compound & space group & theory & theoretical energy of the lowest unoccupied state relative to the highest occupied state [eV] \\
\hline
ordered Sn$_{0.0625}$Si$_{0.4375}$Ge$_{0.5}$ & P3m1 & PBEsol & 0.074 \\